First-principles data

a-Hf0.8Nb0.2O2.1–GaN interface
functional: DFT-r2SCAN
remark: a learned potential made the glass
density of the insulating layer: 7.514 g/cm^3
high-frequency dielectric constant of the insulator: 4.025

a-Y0.6B0.4O1.29N0.14–4H-SiC interface
functional: DFT-r2SCAN
remark: a learned potential made the glass
density of the insulating layer: 4.180 g/cm^3
high-frequency dielectric constant of the insulator: 3.450

amorphous Zr0.8Ta0.2O2.1 on monolayer WS2
functional: DFT-r2SCAN
remark: a learned potential made the glass; this method failed its lab check
density of the insulating layer: 5.717 g/cm^3
high-frequency dielectric constant of the insulator: 4.377

a-Si0.9Hf0.1O1.22N0.52–GaN interface
functional: DFT-r2SCAN
remark: a learned potential made the glass
density of the insulating layer: 2.963 g/cm^3
high-frequency dielectric constant of the insulator: 2.703

a-Ga2Si2O7–1L WSe2 interface
functional: DFT-r2SCAN
remark: a learned potential made the glass; this method failed its lab check
density of the insulating layer: 3.171 g/cm^3
high-frequency dielectric constant of the insulator: 2.478

a-Ga0.8Ta0.2O1.7–GaN interface
functional: DFT-r2SCAN
remark: a learned potential made the glass
density of the insulating layer: 5.512 g/cm^3
high-frequency dielectric constant of the insulator: 3.398

a-La0.6Si0.4O1.7–4H-SiC interface
functional: DFT-r2SCAN
remark: a learned potential made the glass
density of the insulating layer: 4.930 g/cm^3
high-frequency dielectric constant of the insulator: 3.391

a-AlGaO3–4H-SiC interface
functional: DFT-r2SCAN
remark: a learned potential made the glass
density of the insulating layer: 3.887 g/cm^3
high-frequency dielectric constant of the insulator: 2.937

a-Si2Ta2O9–Si interface
functional: DFT-r2SCAN
remark: a learned potential made the glass; this method failed its lab check
density of the insulating layer: 4.570 g/cm^3
high-frequency dielectric constant of the insulator: 2.940

amorphous B0.6Si0.4O1.7 on monolayer MoS2
functional: DFT-r2SCAN
remark: a learned potential made the glass; this method failed its lab check
density of the insulating layer: 1.827 g/cm^3
high-frequency dielectric constant of the insulator: 2.000

a-Hf0.6Sr0.4O1.6–4H-SiC interface
functional: DFT-r2SCAN
remark: a learned potential made the glass
density of the insulating layer: 6.787 g/cm^3
high-frequency dielectric constant of the insulator: 3.455

a-Hf0.5Y0.5O1.07N0.46–4H-SiC interface
functional: DFT-r2SCAN
remark: a learned potential made the glass
density of the insulating layer: 7.168 g/cm^3
high-frequency dielectric constant of the insulator: 4.682

a-Si3N4–InAs interface
functional: DFT-r2SCAN
remark: a learned potential made the glass; this method failed its lab check
density of the insulating layer: 2.773 g/cm^3
high-frequency dielectric constant of the insulator: 3.871

a-Al2Sn2O7–GaN interface
functional: DFT-r2SCAN
remark: a learned potential made the glass
density of the insulating layer: 4.814 g/cm^3
high-frequency dielectric constant of the insulator: 3.376

amorphous Zr0.6Al0.4O1.8 on Ge
functional: DFT-r2SCAN
remark: a learned potential made the glass; this method failed its lab check
density of the insulating layer: 4.509 g/cm^3
high-frequency dielectric constant of the insulator: 3.832

a-Al0.6Si0.4O1.7–GaN interface
functional: DFT-r2SCAN
remark: a learned potential made the glass
density of the insulating layer: 2.423 g/cm^3
high-frequency dielectric constant of the insulator: 2.313

a-Hf0.8Sc0.2O1.9–1L WSe2 interface
functional: DFT-r2SCAN
remark: a learned potential made the glass; this method failed its lab check
density of the insulating layer: 7.743 g/cm^3
high-frequency dielectric constant of the insulator: 3.948

a-Si0.9La0.1O1.19N0.51–4H-SiC interface
functional: DFT-r2SCAN
remark: a learned potential made the glass
density of the insulating layer: 2.870 g/cm^3
high-frequency dielectric constant of the insulator: 2.821

a-Be0.8Hf0.2O1.2–InGaAs2 interface
functional: DFT-r2SCAN
remark: a learned potential made the glass; this method failed its lab check
density of the insulating layer: 4.647 g/cm^3
high-frequency dielectric constant of the insulator: 3.065

a-In0.9Er0.1O1.5–1L WS2 interface
functional: DFT-r2SCAN
remark: a learned potential made the glass; this method failed its lab check
density of the insulating layer: 6.922 g/cm^3
high-frequency dielectric constant of the insulator: 4.390

a-Ta0.7Ho0.3O2.2–GaN interface
functional: DFT-r2SCAN
remark: a learned potential made the glass
density of the insulating layer: 7.581 g/cm^3
high-frequency dielectric constant of the insulator: 3.875

a-Si0.9Hf0.1O2–1L MoTe2 interface
functional: DFT-r2SCAN
remark: a learned potential made the glass; this method failed its lab check
density of the insulating layer: 2.778 g/cm^3
high-frequency dielectric constant of the insulator: 2.253

amorphous Y0.7Si0.3O1.41N0.16 on SiGe3
functional: DFT-r2SCAN
remark: a learned potential made the glass; this method failed its lab check
density of the insulating layer: 4.340 g/cm^3
high-frequency dielectric constant of the insulator: 3.483

a-Mg0.8Al0.2O1.1–Ge interface
functional: DFT-r2SCAN
remark: a learned potential made the glass; this method failed its lab check
density of the insulating layer: 2.866 g/cm^3
high-frequency dielectric constant of the insulator: 2.799

a-Er0.7Zn0.3O1.35–Si interface
functional: DFT-r2SCAN
remark: a learned potential made the glass; this method failed its lab check
density of the insulating layer: 8.138 g/cm^3
high-frequency dielectric constant of the insulator: 3.848

a-Ho0.9Ti0.1O1.55–Ge interface
functional: DFT-r2SCAN
remark: a learned potential made the glass; this method failed its lab check
density of the insulating layer: 8.104 g/cm^3
high-frequency dielectric constant of the insulator: 3.922

a-LuO1.09N0.27–4H-SiC interface
functional: DFT-r2SCAN
remark: a learned potential made the glass
density of the insulating layer: 9.564 g/cm^3
high-frequency dielectric constant of the insulator: 4.248

a-Si0.7B0.3O0.41N0.96–4H-SiC interface
functional: DFT-r2SCAN
remark: a learned potential made the glass
density of the insulating layer: 2.444 g/cm^3
high-frequency dielectric constant of the insulator: 3.136

a-Ta0.7Dy0.3O2.2–GaN interface
functional: DFT-r2SCAN
remark: a learned potential made the glass
density of the insulating layer: 7.569 g/cm^3
high-frequency dielectric constant of the insulator: 3.938

a-Be0.5Ta0.5O1.5N0.17–GaN interface
functional: DFT-r2SCAN
remark: a learned potential made the glass
density of the insulating layer: 6.126 g/cm^3
high-frequency dielectric constant of the insulator: 3.926

a-Ga0.6Dy0.4O1.5–GaN interface
functional: DFT-r2SCAN
remark: a learned potential made the glass
density of the insulating layer: 6.424 g/cm^3
high-frequency dielectric constant of the insulator: 3.509

amorphous Sc0.6Ti0.4O1.7 on Si
functional: DFT-r2SCAN
remark: a learned potential made the glass; this method failed its lab check
density of the insulating layer: 3.516 g/cm^3
high-frequency dielectric constant of the insulator: 4.293